r²SCAN run on CoO₆SbTi (P4₂nm) finished: maximum spin magnetic moment on a single atom = 3.060 Bohr magnetons